Calculated properties

G0W0 from r²SCAN + r²SCAN+rVV10 relaxation energies gives Ru on Cd's site in zinc-blende CdTe (F-43m) (remark: spin-orbit coupling matters here, and is left out; less sure for a partly filled d or f shell; not converged with the cell's size; not checked against measurements) a transition level above valence band (+2/+1) of 0.52 eV.
r²SCAN with semicore states predicts that an In atom (bonded to 6 O at 2.06 to 2.29 Å) in amorphous InGaZnO_x (In/Ga/Zn molar ratio 3/2/1) (defect-free, melt-quenched sample 7) (remark: such values missed their lab check, which had only other elements; a learned potential made the glass) has a quadrupole coupling C_Q of ¹¹⁵In of -194 MHz.